First-principles data

At the r2SCAN+rVV10 level, As1 Ge1 P1 Sn1 (P3m1, no. 156) shows an EFG Vzz (Sn) of -0.60 ×10²¹ V/m², a Sn quadrupolar asymmetry parameter ηQ of 0.00, an EFG Vzz (Ge) of -4.33 ×10²¹ V/m², a Ge quadrupolar asymmetry parameter ηQ of 0.00, a magnitude of CQ(Ge) of 20.5 MHz and a highest nuclear quadrupole resonance frequency of germanium of 3.42 MHz.
At the r²SCAN level, intermetallic Hf2Au6Ga (C2/m, no. 12) shows an EFG Vzz (Hf) of -8.92 ×10²¹ V/m², a Hf quadrupolar asymmetry parameter ηQ of 0.69, a magnitude of CQ(Hf) of 727 MHz, a highest nuclear quadrupole resonance frequency of hafnium of 148 MHz, an EFG Vzz (Ga) of -2.20 ×10²¹ V/m² and a Ga quadrupolar asymmetry parameter ηQ of 0.30.
According to r²SCAN, Ra4PbO5 (I4) has an EFG Vzz (Ra) of 13.7 ×10²¹ V/m², a Ra quadrupolar asymmetry parameter ηQ of 0.88, an EFG Vzz (Pb) of -57.5 ×10²¹ V/m² and a Pb quadrupolar asymmetry parameter ηQ of 0.00.
According to r²SCAN, La2Ni4PdSi3 (P-4m2) has an EFG Vzz (La) of -4.59 ×10²¹ V/m², a La quadrupolar asymmetry parameter ηQ of 0.50, a magnitude of CQ(La) of 22.9 MHz, a highest nuclear quadrupole resonance frequency of lanthanum of 4.77 MHz, an EFG Vzz (Pd) of 5.76 ×10²¹ V/m² and a Pd quadrupolar asymmetry parameter ηQ of 0.00.